We ran r2SCAN meta-GGA on Ba3In2Ga2 in C2/m and found that its absorption of a small sphere in water (400 to 700 nm) is 21 μm²/μm³ and its absorption of a small sphere in water (700 to 1350 nm) is 6.4 μm²/μm³.
We ran r2SCAN meta-GGA on BaAgGe2 in Cmcm and found that its absorption of a small sphere in water (400 to 700 nm) is 17 μm²/μm³ and its absorption of a small sphere in water (700 to 1350 nm) is 5.7 μm²/μm³.
When MgZrSb2 in Imm2 is calculated with r2SCAN+rVV10, the absorption of a small sphere in water (400 to 700 nm) is 16 μm²/μm³ and the absorption of a small sphere in water (700 to 1350 nm) is 5.2 μm²/μm³.
We ran r2SCAN meta-GGA on ScCu$_{2}$Ga$_{2}$ in Immm and found that its absorption of a small sphere in water (400 to 700 nm) is 18 μm²/μm³ and its absorption of a small sphere in water (700 to 1350 nm) is 5.5 μm²/μm³.
We ran r2SCAN meta-GGA on V4GaC2Sb in P-6m2 and found that its absorption of a small sphere in water (400 to 700 nm) is 15 μm²/μm³ and its absorption of a small sphere in water (700 to 1350 nm) is 4.9 μm²/μm³.
We ran r2SCAN meta-GGA on SrMg9Zn2 in I41/amd and found that its absorption of a small sphere in water (400 to 700 nm) is 8.9 μm²/μm³ and its absorption of a small sphere in water (700 to 1350 nm) is 2.2 μm²/μm³.
We ran r2SCAN meta-GGA on SrAgGa$_{2}$Ge in Imm2 and found that its absorption of a small sphere in water (400 to 700 nm) is 13 μm²/μm³ and its absorption of a small sphere in water (700 to 1350 nm) is 6.7 μm²/μm³.
When Sc$_{3}$Zr$_{3}$RuBi$_{2}$ in P-62m is calculated with r2SCAN meta-GGA, the absorption of a small sphere in water (400 to 700 nm) is 14 μm²/μm³ and the absorption of a small sphere in water (700 to 1350 nm) is 5.6 μm²/μm³.